Computed values

cubic barium disilicide
functional: r2SCAN meta-GGA
mean atoms-in-molecules (AIM) basin volume for Ba: 26.9 Å^3
mean atoms-in-molecules (AIM) basin volume for Si: 24.8 Å^3

rhombohedral RbAg2Zn2Br7 (rubidium silver zinc bromide) in R32
functional: r2SCAN+rVV10
mean atoms-in-molecules (AIM) basin volume for Rb: 28.7 Å^3
mean atoms-in-molecules (AIM) basin volume for Ag: 27.5 Å^3
mean atoms-in-molecules (AIM) basin volume for Zn: 13.7 Å^3
mean atoms-in-molecules (AIM) basin volume for Br: 39.5 Å^3

rhombohedral intermetallic SrNiIrCu in R3m
functional: r2SCAN meta-GGA
mean atoms-in-molecules (AIM) basin volume for Sr: 19.7 Å^3
mean atoms-in-molecules (AIM) basin volume for Ni: 15.7 Å^3
mean atoms-in-molecules (AIM) basin volume for Ir: 27.0 Å^3
mean atoms-in-molecules (AIM) basin volume for Cu: 15.7 Å^3

tetragonal Sr4MnF10 (strontium manganese fluoride) in I4/m
functional: r2SCAN+U
mean atoms-in-molecules (AIM) basin volume for Sr: 16.1 Å^3
mean atoms-in-molecules (AIM) basin volume for Mn: 10.8 Å^3
mean atoms-in-molecules (AIM) basin volume for F: 15.1 Å^3

monoclinic Mn3O2F4 in C2
functional: r2SCAN+U
mean atoms-in-molecules (AIM) basin volume for Mn: 8.7 Å^3
mean atoms-in-molecules (AIM) basin volume for O: 13.6 Å^3
mean atoms-in-molecules (AIM) basin volume for F: 12.7 Å^3

orthorhombic intermetallic Ni2SnBi in Pmmn
functional: r2SCAN meta-GGA
mean atoms-in-molecules (AIM) basin volume for Ni: 13.9 Å^3
mean atoms-in-molecules (AIM) basin volume for Sn: 20.4 Å^3
mean atoms-in-molecules (AIM) basin volume for Bi: 23.9 Å^3

triclinic C20H17F5N2O2 in P1
functional: r2SCAN+rVV10
mean atoms-in-molecules (AIM) basin volume for C: 8.5 Å^3
mean atoms-in-molecules (AIM) basin volume for H: 6.5 Å^3
mean atoms-in-molecules (AIM) basin volume for O: 12.9 Å^3
mean atoms-in-molecules (AIM) basin volume for N: 15.8 Å^3
mean atoms-in-molecules (AIM) basin volume for F: 15.0 Å^3

Ca2Pt4Ga3Sb in P-4m2
functional: r2SCAN meta-GGA
mean atoms-in-molecules (AIM) basin volume for Ca: 13.9 Å^3
mean atoms-in-molecules (AIM) basin volume for Pt: 25.9 Å^3
mean atoms-in-molecules (AIM) basin volume for Ga: 14.6 Å^3
mean atoms-in-molecules (AIM) basin volume for Sb: 21.6 Å^3

tetragonal Pt4SeS3 in P-4m2
functional: r2SCAN meta-GGA
mean atoms-in-molecules (AIM) basin volume for Pt: 21.1 Å^3
mean atoms-in-molecules (AIM) basin volume for Se: 19.4 Å^3
mean atoms-in-molecules (AIM) basin volume for S: 17.0 Å^3

triclinic C16H18N4Na2O12V2 in P-1
functional: r2SCAN+rVV10
mean atoms-in-molecules (AIM) basin volume for Na: 9.0 Å^3
mean atoms-in-molecules (AIM) basin volume for V: 7.4 Å^3
mean atoms-in-molecules (AIM) basin volume for C: 9.4 Å^3
mean atoms-in-molecules (AIM) basin volume for O: 17.7 Å^3
mean atoms-in-molecules (AIM) basin volume for N: 13.3 Å^3
mean atoms-in-molecules (AIM) basin volume for H: 4.4 Å^3

orthorhombic CaY4Sb5 (calcium yttrium antimonide) in Immm
functional: r2SCAN+rVV10
mean atoms-in-molecules (AIM) basin volume for Ca: 14.5 Å^3
mean atoms-in-molecules (AIM) basin volume for Y: 17.0 Å^3
mean atoms-in-molecules (AIM) basin volume for Sb: 43.5 Å^3

monoclinic Y4Ge2SeS in P2/m
functional: r2SCAN meta-GGA
mean atoms-in-molecules (AIM) basin volume for Y: 16.0 Å^3
mean atoms-in-molecules (AIM) basin volume for Ge: 34.1 Å^3
mean atoms-in-molecules (AIM) basin volume for Se: 32.7 Å^3
mean atoms-in-molecules (AIM) basin volume for S: 30.3 Å^3

cubic intermetallic SrLaMg4 in F-43m
functional: r2SCAN meta-GGA
mean atoms-in-molecules (AIM) basin volume for Sr: 23.1 Å^3
mean atoms-in-molecules (AIM) basin volume for La: 34.4 Å^3
mean atoms-in-molecules (AIM) basin volume for Mg: 30.2 Å^3

triclinic AgCsSb2Cl8 in P-1
functional: r2SCAN+rVV10
mean atoms-in-molecules (AIM) basin volume for Cs: 36.9 Å^3
mean atoms-in-molecules (AIM) basin volume for Ag: 23.9 Å^3
mean atoms-in-molecules (AIM) basin volume for Sb: 20.7 Å^3
mean atoms-in-molecules (AIM) basin volume for Cl: 30.7 Å^3

rhombohedral intermetallic Mg3AuZn8 in R3m
functional: r2SCAN meta-GGA
mean atoms-in-molecules (AIM) basin volume for Mg: 6.4 Å^3
mean atoms-in-molecules (AIM) basin volume for Au: 25.2 Å^3
mean atoms-in-molecules (AIM) basin volume for Zn: 17.9 Å^3

ZrVGa2 in Pnma
functional: r2SCAN meta-GGA
mean atoms-in-molecules (AIM) basin volume for Zr: 15.5 Å^3
mean atoms-in-molecules (AIM) basin volume for V: 14.2 Å^3
mean atoms-in-molecules (AIM) basin volume for Ga: 18.8 Å^3

TiCrAlC in P-3m1
functional: r2SCAN meta-GGA
mean atoms-in-molecules (AIM) basin volume for Ti: 9.8 Å^3
mean atoms-in-molecules (AIM) basin volume for Cr: 11.7 Å^3
mean atoms-in-molecules (AIM) basin volume for Al: 17.5 Å^3
mean atoms-in-molecules (AIM) basin volume for C: 11.1 Å^3

La2Pt4GaP3 in P-4m2
functional: r2SCAN meta-GGA
mean atoms-in-molecules (AIM) basin volume for La: 20.0 Å^3
mean atoms-in-molecules (AIM) basin volume for Pt: 20.5 Å^3
mean atoms-in-molecules (AIM) basin volume for Ga: 13.0 Å^3
mean atoms-in-molecules (AIM) basin volume for P: 15.9 Å^3

CuPtAsO6 in C2/c
functional: r2SCAN+U
mean atoms-in-molecules (AIM) basin volume for Cu: 9.3 Å^3
mean atoms-in-molecules (AIM) basin volume for Pt: 11.9 Å^3
mean atoms-in-molecules (AIM) basin volume for As: 5.9 Å^3
mean atoms-in-molecules (AIM) basin volume for O: 11.1 Å^3

triclinic C12H17AlK4O18 in P-1
functional: r2SCAN+rVV10
mean atoms-in-molecules (AIM) basin volume for K: 19.3 Å^3
mean atoms-in-molecules (AIM) basin volume for Al: 3.1 Å^3
mean atoms-in-molecules (AIM) basin volume for H: 4.0 Å^3
mean atoms-in-molecules (AIM) basin volume for C: 6.0 Å^3
mean atoms-in-molecules (AIM) basin volume for O: 16.5 Å^3

La4ZrAs5 in I4
functional: r2SCAN+rVV10
mean atoms-in-molecules (AIM) basin volume for La: 22.5 Å^3
mean atoms-in-molecules (AIM) basin volume for Zr: 16.4 Å^3
mean atoms-in-molecules (AIM) basin volume for As: 33.1 Å^3

cubic intermetallic Ta6NiAu in Pm-3
functional: r2SCAN meta-GGA
mean atoms-in-molecules (AIM) basin volume for Ta: 16.4 Å^3
mean atoms-in-molecules (AIM) basin volume for Ni: 15.8 Å^3
mean atoms-in-molecules (AIM) basin volume for Au: 21.7 Å^3

triclinic C7H5ClN4 in P-1
functional: r2SCAN+rVV10
mean atoms-in-molecules (AIM) basin volume for C: 9.8 Å^3
mean atoms-in-molecules (AIM) basin volume for H: 6.0 Å^3
mean atoms-in-molecules (AIM) basin volume for N: 12.8 Å^3
mean atoms-in-molecules (AIM) basin volume for Cl: 31.0 Å^3

rhombohedral Ca2InRh3O8 (calcium indium rhodium oxide) in R3m
functional: r2SCAN meta-GGA
mean atoms-in-molecules (AIM) basin volume for Ca: 11.9 Å^3
mean atoms-in-molecules (AIM) basin volume for In: 16.2 Å^3
mean atoms-in-molecules (AIM) basin volume for Rh: 12.6 Å^3
mean atoms-in-molecules (AIM) basin volume for O: 12.6 Å^3